DFT results

Within PET-MAD-S 1.6 (machine-learned potential), AlB2N3 (I-4m2) is found to have a C44 of 249.5 GPa, a Poisson's ratio (Voigt–Reuss–Hill average) of 0.192, an empirically estimated Vickers hardness of 34.75 GPa, a speed of sound (longitudinal, polycrystalline) of 13.23 km/s, a polycrystalline transverse sound velocity of 8.165 km/s and a Debye temperature derived from elastic moduli of 1384 K. Within PBEsol, rock salt YSe (Fm-3m) is found to have a C44 of 14.96 GPa, a Poisson's ratio (Voigt–Reuss–Hill average) of 0.320, a speed of sound (longitudinal, polycrystalline) of 4.730 km/s, a polycrystalline transverse sound velocity of 2.434 km/s and a Debye temperature derived from elastic moduli of 285.2 K. intermetallic Li3Ga2 (R-3m) was studied in PET-OMAD-S (machine-learned potential), where its C44 equals 27.75 GPa, its Poisson's ratio (Voigt–Reuss–Hill average) equals 0.187, its speed of sound (longitudinal, polycrystalline) equals 4.674 km/s, its polycrystalline transverse sound velocity equals 2.901 km/s and its Debye temperature derived from elastic moduli equals 388.9 K. intermetallic CoCuAl2 (Fm-3m) was studied in PBEsol, where its C44 equals 120.4 GPa, its directionally averaged bare plasma frequency equals 6.208 eV, its orientationally averaged ρλ figure of merit equals 7.896 10⁻¹⁶ Ω m², its Poisson's ratio (Voigt–Reuss–Hill average) equals 0.310, its speed of sound (longitudinal, polycrystalline) equals 6.473 km/s and its polycrystalline transverse sound velocity equals 3.394 km/s. Within MACE-MPA-0 (machine-learned potential), Ta2WN3 (P-62m) is found to have a C44 of 89.70 GPa, a Poisson's ratio (Voigt–Reuss–Hill average) of 0.399, a speed of sound (longitudinal, polycrystalline) of 5.534 km/s, a polycrystalline transverse sound velocity of 2.270 km/s and a Debye temperature derived from elastic moduli of 344.2 K. Within PET-OMAD-S (machine-learned potential), xenotime YPO4 is found to have a C44 of 72.07 GPa, a Poisson's ratio (Voigt–Reuss–Hill average) of 0.301, a speed of sound (longitudinal, polycrystalline) of 7.327 km/s, a polycrystalline transverse sound velocity of 3.906 km/s and a Debye temperature derived from elastic moduli of 569.3 K. When unstrained C (graphite, P63/mmc) is measured, the C44 is 4 GPa (velocity of sound) and the Poisson's ratio is 0.31 (polycrystal, 298 K, isotropic graphite, extrapolated to zero porosity). graphite (C) (P63/mmc) (+2.4% biaxial strain in the (0001) plane) was studied in rev-vdW-DF2, where its C44 equals 18.67 GPa, its E_strained − E_unstrained equals 35.32 meV/atom, its direction-averaged in-plane stress σ_ip (positive for tension) equals 26.65 GPa and its Poisson's ratio (Voigt–Reuss–Hill average) equals 0.141. Within EAM (force field), TaMo2 (P-3m1) is found to have a C44 of 99.26 GPa, a Poisson's ratio (Voigt–Reuss–Hill average) of 0.315, a speed of sound (longitudinal, polycrystalline) of 5.498 km/s, a polycrystalline transverse sound velocity of 2.856 km/s and a Debye temperature derived from elastic moduli of 375.4 K.